DFT results

Ga<sub>7</sub>Te<sub>10</sub> (space group R32) by r2SCAN meta-GGA => electronic part of the relative permittivity at the r²SCAN level 8.57
KHoSe2 (space group R-3m) by r2SCAN meta-GGA => electronic part of the relative permittivity at the r²SCAN level 5.03
Sr2GaO3Br (space group P4/nmm) by r2SCAN meta-GGA => electronic part of the relative permittivity at the r²SCAN level 3.60
RbZr<sub>2</sub>Sb<sub>3</sub>O<sub>12</sub> (space group R-3c) by r2SCAN meta-GGA => electronic part of the relative permittivity at the r²SCAN level 3.15
Ga<sub>2</sub>Si<sub>2</sub>O<sub>7</sub> (space group P2<sub>1</sub>/c) by r2SCAN meta-GGA => electronic part of the relative permittivity at the r²SCAN level 3.03
CdGaAl<sub>3</sub>Sb<sub>4</sub>Se (space group R3m) by r2SCAN meta-GGA => electronic part of the relative permittivity at the r²SCAN level 10.21
indium(I) tetrafluoroborate (InBF<sub>4</sub>) (space group Pnma) by r2SCAN meta-GGA => electronic part of the relative permittivity at the r²SCAN level 2.56
Cu2CdSnSeS3 (space group Cm) by r2SCAN meta-GGA => electronic part of the relative permittivity at the r²SCAN level 10.83